* Mg2AuGaSe4 (space group I-42m): DFT-PBEsol elastic constant C13 47.90 GPa, elastic constant C33 67.38 GPa, elastic constant C44 19.64 GPa, Poisson's ratio (Hill average) 0.370, longitudinal speed of sound in a polycrystal 3.844 km/s, transverse speed of sound in a polycrystal 1.748 km/s